DFT results

* CsIn<sub>2</sub>SbO<sub>6</sub> (space group C2/m): DFT-r2SCAN net spin moment 0.0 μB/atom
* MgB<sub>2</sub>O(OH)<sub>6</sub> (space group P4<sub>2</sub>/n): r2SCAN+rVV10 net spin moment 0.0 μB/atom
* Mg<sub>2</sub>NBr (space group R-3m): r2SCAN+rVV10 net spin moment 0.0 μB/atom
* lautite (CuAsS) (space group Pnma): HSEsol net spin moment 0.0 μB/atom
* HfICl (space group Pnma): HSEsol net spin moment 0.0 μB/atom
* Li<sub>3</sub>AlF<sub>6</sub> (space group R3): DFT-r2SCAN net spin moment 0.0 μB/atom
* Na<sub>2</sub>PtSe<sub>2</sub> (space group Cmc2<sub>1</sub>): DFT-r2SCAN net spin moment 0.0 μB/atom
* CoThI<sub>4</sub>Br<sub>2</sub> (space group C2): r2SCAN+U (remark: the magnetic order is undecided) net spin moment 0.0 μB/atom
* MgIr<sub>2</sub> (space group Fd-3m): DFT-r2SCAN net spin moment 0.2 μB/atom
* NaLa<sub>2</sub>TaO<sub>6</sub> (space group I4/m): DFT-r2SCAN net spin moment 0.0 μB/atom
* KHPOF5 (space group P21): r2SCAN+rVV10 net spin moment 0.0 μB/atom
* Ce3GaAlSi4 (space group Amm2): DFT-r2SCAN (remark: the magnetic order is undecided) net spin moment 0.1 μB/atom